HSE predicts that Zn2Cd2S2SeTe (C2) (1 + 1 superlattice) has a mean bond length at the Zn site for 4-fold coordination of 2.478 angstrom and a mean bond length at the Cd site for 4-fold coordination of 2.636 angstrom.